DFT results

ZrS2 (R-3m) by r2SCAN+rVV10 → cell volume per atom 23.4 A^3/atom
LiGaS2 (P-4m2) by DFT-PBEsol (remark: doubtful) → directional harmonic mean hole mass ⟨1/mh*⟩⁻¹ 0.642 m_e
VRhCoZn (I-4m2), at 20 GPa by DFT-r2SCAN → near-Fermi-level density of states (DOS, window half-width ≈ 0.2 eV) 0.434 states/eV per atom, mean carrier speed at the Fermi energy 4.239 10⁵ m/s
PtSiO₃ (C2/m) by rSCAN (remark: doubtful: it includes the strain energy of another functional's geometry) → ΔHf -1.75 eV per atom
CaCu₂Sn (R-3m) by DFT-HSE06 (remark: without LO-TO splitting) → highest-frequency Γ mode without LO–TO splitting 202 1/cm
Sc₃Sb₂Se (P-3m1) by DFT-r2SCAN → near-Fermi-level density of states (DOS, window half-width ≈ 0.2 eV) 0.354 states/eV per atom, free-carrier plasma energy averaged over all directions 3.366 eV, bare in-plane plasma frequency ωp,ab 3.684 eV, intraband plasma frequency ωp (E ∥ c) 2.617 eV, direction-averaged resistivity scaling figure of merit (ρ0λ) 24.68 10⁻¹⁶ Ω m², basal-plane resistivity scaling figure of merit (ρ0λ) 20.76 10⁻¹⁶ Ω m²
Ba₂Sr₂Cu (P4/mmm) by DFT-PBEsol → basal-plane resistivity scaling figure of merit (ρ0λ) 31.50 10⁻¹⁶ Ω m², ρ0λ along c 28.79 10⁻¹⁶ Ω m², Poisson's ratio (Voigt–Reuss–Hill average) 0.272, vL (polycrystal) 2.720 km/s, vt (polycrystal) 1.522 km/s, Debye temperature from elastic constants 139.9 K
Al₂In₂PAsSb₂ (Fmm2) by TPSS (remark: doubtful: it includes the strain energy of another functional's geometry) → ΔHf -0.19 eV per atom
CrAl (Pm-3m) by DFT (LDA) (remark: not the ground state; without LO-TO splitting) → highest-frequency Γ mode without LO–TO splitting 339 1/cm
In4SnO8 (C2/m) by DFT-r2SCAN (remark: without LO-TO splitting) → highest-frequency Γ mode without LO–TO splitting 715 1/cm
TiMo₅RuAg (Pmm2) by PET-MAD-S 1.6 (machine-learned potential) → ΔHf 0.16 eV per atom
WTi₃C₄ (I4/mmm) by DFT-r2SCAN → near-Fermi-level density of states (DOS, window half-width ≈ 0.2 eV) 0.282 states/eV per atom
NbMo₂Cu (P4/mmm) by MACE-MPA-0 (machine-learned potential) → frequency of the lowest Γ-point optical mode (negative values denote imaginary frequencies) 134.1 1/cm
RhNi2Zn3 (P4/mmm) by HISS → near-Fermi-level density of states (DOS, window half-width ≈ 0.2 eV) 0.218 states/eV per atom
Y2SbSe (C2/m) by MS-PBEl → near-Fermi-level density of states (DOS, window half-width ≈ 0.4 eV) 0.374 states/eV per atom
InGa₂BP₄ (Pm) by GFN1-xTB (tight binding) → cell volume per atom 20.6 A^3/atom
Cu₂MgSiO₄ (C2/m) by DFT-PBEsol → frequency of the lowest Γ-point optical mode (negative values denote imaginary frequencies) 115.4 1/cm, orientationally averaged electronic relative permittivity εr,∞ 5.728, n∞ (orientational average) 2.393
Mn₂CoSn (F-43m) by DFT-PBEsol (remark: doubtful) → frequency of the lowest Γ-point optical mode (negative values denote imaginary frequencies) 189.9 1/cm
BeGeAs2 (I-42d) by r2SCAN0 → calculated lowest direct band-gap energy E_dir 2.476 eV
ScTiFe₄ (F-43m) by optB88-vdW (remark: doubtful) → ΔHf -0.32 eV per atom
Ga₂CS (I-42d), biaxially strained by -3.6% in the (100) plane by DFT-r2SCAN (remark: doubtful: two programs disagree under PBEsol) → cell volume per atom 15.1 A^3/atom
Pt₄Ag (I4/m), in the Pt₄Cu lattice by MACE-MPA-0 (machine-learned potential) (remark: without LO-TO splitting) → highest-frequency Γ mode without LO–TO splitting 200 1/cm
white P (P-1) by r2SCAN+D3(BJ)-ATM → calculated band-gap energy 3.26 eV; vs expt.: band gap = 1.9 eV (fibrous red phosphorus)
C6N6O3 (P63/m) by rVV10 → frequency of the lowest Γ-point optical mode (negative values denote imaginary frequencies) 61.91 1/cm